Simulation summary

When La2Ir4CuAs3 [P-4m2] is calculated with r2SCAN meta-GGA, the absorption cross section per unit volume of a small sphere in water from 400 to 700 nm is 13 μm²/μm³ and the absorption cross section per unit volume of a small sphere in water from 700 to 1350 nm is 4.2 μm²/μm³.